Experimentally, KVO3 (Pbcm) has a density of 2.9 g/cm³ (orthorhombic, directly measured).
Task: estimate the r2SCAN+U result for KVO$_{3}$ (Pbcm).
Answer: density ρ 2.93 g/cc and ΔE vs. competing phases -18 meV atom⁻¹

Task: estimate the r2SCAN, at 300 K with vibrations result for K$_{2}$Ba$_{2}$Mg$_{7}$Ga$_{4}$F$_{24}$ (Fd$\bar{3}$m).
Answer: vibrationally corrected r²SCAN volume at 300 K 13.79 Å³/atom

Task: estimate the r2SCAN, of the electrons alone, at long wavelengths result for MoSb2O6 (Aea2).
Answer: real part of the refractive index 2.371 and double refraction 0.188

Q: What does r2SCAN+U give for NaMoO$_{2}$ (P6$_{3}$/mmc)?
A: The B$_{0}$ is 105 GPa.

Task: estimate the r²SCAN result for CaLaO$_{2}$ (I4$_{1}$/amd).
Answer: minimum plasma frequency over polarization directions 4.42 eV, median-to-maximum ratio of the plasma frequencies along the three principal axes 1, solar-weighted absorptance of a planar surface 35 %, T$_{vis}$ (daylight, 10 nm thick film) 91 %, −Re(ε)/Im(ε) at a wavelength of 633 nm 4.15 and optical reflectivity at a wavelength of 633 nm 82 %

Task: estimate the r²SCAN result for Li$_{16}$O$_{7}$ (Fm$\bar{3}$m).
Answer: shear modulus μ 63 GPa and E 147 GPa

Task: estimate the r2SCAN+rVV10 result for the LiHgAsS$_{4}$(101) surface (I$\bar{4}$).
Answer: surface energy γ 0.4 J/m²

Task: estimate the r²SCAN result for the (01-12) surface of ScZr7Ru (R3).
Answer: surface energy γ 1.7 J/m²

Task: estimate the r2SCAN+rVV10 result for La$_{3}$Mg$_{2}$P$_{2}$S$_{2}$ (R$\bar{3}$m).
Answer: total magnetic moment per atom 0.0 Bohr magnetons per atom

Q: What does r2SCAN+rVV10 give for SbSe (Pbcm)?
A: The total magnetic moment per atom is 0.0 Bohr magnetons per atom.

Q: What does r2SCAN+U give for LuMoO$_{3}$ (Pnma)?
A: The largest site-resolved magnetic moment is 1.66 Bohr magnetons, the magnetization is 0.00 T and the energy of the lowest non-ferromagnetic order relative to the ferromagnetic state is -52 meV per magnetic atom.

Task: estimate the r²SCAN result for the ScTi$_{2}$Ru$_{3}$(213) surface (P4/mmm).
Answer: WF 3.7 eV

Task: estimate the HSE result for Li$_{3}$Ti$_{3}$Ta$_{2}$Co$_{5}$Ge$_{5}$ (C2).
Answer: theoretical band-gap energy 1.7 eV

Task: estimate the r2SCAN, from the optical spectrum result for MgIn$_{5}$Ga (Pbcm).
Answer: plasma frequency of the Drude term 5.54 eV

Q: What does AMSET (r2SCAN's bands fitted to HSE06's, with spin-orbit coupling) give for Cd2SnGeO6 (R3) (temperature: 300, bands: hse06, carriers: electrons, doping: 19)?
A: The thermoelectric power from AMSET for 10¹⁹ electrons/cm³ at 300 K is -110 uV/K, the peak n-type thermoelectric power factor S²σ at 300 K from AMSET is 3.5 μW/(cm K²), the (S²σ)_max along the best-performing axis (n-type, T = 300 K, AMSET) is 3.5 μW/(cm K²), the best-to-worst-axis S²σ ratio at 300 K from AMSET, at the electron concentration that maximizes the best-axis S²σ is 1.0 and the peak n-type ZT at 300 K with an assumed lattice thermal conductivity is 0.09.

Q: What does r2SCANh, of the electrons alone, at long wavelengths give for LiTiOF$_{3}$ (Pc)?
A: The double refraction is 0.343 and the real part of the refractive index is 1.740.